First-principles data

- 4H-SiC, germanium dopant on a carbon site (Ge_C), 4H structure, h site of the C sublattice, defect charge +1, 1 unpaired e⁻, scattering by free carriers omitted, mean over directions: r²SCAN + T-matrix and Boltzmann transport (remark: this method missed its lab check on dopants that give free carriers; the defect's scattering is probably a little low; leaves out scattering by the defect's spin or reorientation; rough, as it's largely extrapolated to long waves; rough, as its electronic state depends on the k-points) lattice part of the thermal conductivity at 300 K with 1 × 10²¹ defects per cm³ 54.4 W/(m K)
- beta-Ga2O3 in C2/m, Hf on Ga's site, octahedral Ga site, charge +1, no free-carrier scattering, 1e20 defects/cm³, averaged over directions: HSE06 (partly with r²SCAN force constants) + T-matrix and Boltzmann transport (remark: the same calculation in r2SCAN missed its lab check on dopants that give free carriers; the defect's scattering is probably a little low) LTC at 300 K with the defect modelled solely by changes in interatomic force constants 15.2 W/(m K)
- wurtzite GaN in P63mc, As on N's site, charge +1, 1 unpaired electron, no free-carrier scattering, 1e20 defects/cm³, averaged over directions: r²SCAN + T-matrix and Boltzmann transport (remark: this method missed its lab check on dopants that give free carriers; the defect's scattering is probably a little low; leaves out scattering by the defect's spin or reorientation; rough, as its electronic state depends on the k-points; sensitive to a small gap between the defect's levels) kL (T = 300 K, boundary scattering length 20 nm) 14.7 W/(m K), kL (T = 300 K, boundary scattering length 100 nm) 29.1 W/(m K), kL (T = 300 K, boundary scattering length 1000 nm) 50.4 W/(m K)
- B3 AlSb, boron dopant on an antimony site (B_Sb), charge state -2, free-carrier scattering neglected: r²SCAN + T-matrix and Boltzmann transport (remark: this method missed its lab check on dopants that give free carriers; the defect's scattering is probably a little low) lattice thermal conductivity κL (300 K, 1e17 defects/cm³) 62.5 W/(m K), lattice thermal conductivity κL (300 K, 1e18 defects/cm³) 60.3 W/(m K), 300 K lattice thermal conductivity at a defect density of 1E19 cm-3 48.5 W/(m K), lattice thermal conductivity at 300 K for a defect concentration of 1 × 10²⁰ cm⁻³ 25.9 W/(m K), lattice part of the thermal conductivity at 300 K with 1 × 10²¹ defects per cm³ 9.72 W/(m K)
- C in Fd-3m, Rh on C's site, charge +1, no free-carrier scattering, 1e20 defects/cm³: PBEsol (partly with r²SCAN force constants) + T-matrix and Boltzmann transport (remark: the same calculation in r2SCAN missed its lab check on dopants that give free carriers; from a small supercell, whose images affect the defect strongly) lattice thermal conductivity at 300 K with defect scattering from the mass difference only 546 W/(m K), LTC at 300 K with the defect modelled solely by changes in interatomic force constants 985 W/(m K)
- monoclinic HfO₂, hafnium vacancies, q = -4, defect density 1×10²⁰ cm⁻³, without phonon-carrier scattering, orientational average: PBEsol (partly with r²SCAN force constants) + T-matrix and Boltzmann transport (remark: the same calculation in r2SCAN missed its lab check on dopants that give free carriers; the defect's scattering is probably a little low; the change in the bonds probably reaches beyond the atoms calculated; the host's anharmonic force constants fit less well than usual; a lower structure may have been missed; this charge state may not be the stable one) kL (T = 300 K, boundary scattering length 20 nm) 3.97 W/(m K), kL (T = 300 K, boundary scattering length 100 nm) 5.41 W/(m K), kL (T = 300 K, boundary scattering length 1000 nm) 7.15 W/(m K)
- diamond cubic Si in Fd-3m, interstitial B, charge +1, no free-carrier scattering, 1e20 defects/cm³: r²SCAN + T-matrix and Boltzmann transport (remark: this method missed its lab check on dopants that give free carriers) phonon thermal conductivity at 300 K including only the defect's force-constant perturbation and not its mass 115 W/(m K)
- zinc-blende GaP, arsenic dopant on a gallium site (As_Ga), neutral charge state, defect density 1×10²⁰ cm⁻³: HSE06 (partly with r²SCAN force constants) + T-matrix and Boltzmann transport (remark: the same calculation in r2SCAN missed its lab check; from a small supercell, whose images affect the defect strongly; the force constants are rough) lattice thermal conductivity at 300 K with defect scattering from the mass difference only 113 W/(m K), LTC at 300 K with the defect modelled solely by changes in interatomic force constants 28.0 W/(m K)